Simulation summary

## Bi2MnTe4, nanosheet, parallel-stacked bilayer, Te on top of Te
r2SCAN+rVV10 results
largest single-site spin moment (m_max): 4.331 μB

## Fe2NiB3 (Cmcm)
LDA results
largest single-site spin moment (m_max): 0.569 μB

## hexagonal SnCuCe (No. 194)
r2SCAN results
largest single-site spin moment (m_max): 0.933 μB

## Cu3RhN (Pm-3m)
PBEsol results
largest single-site spin moment (m_max): 0.000 μB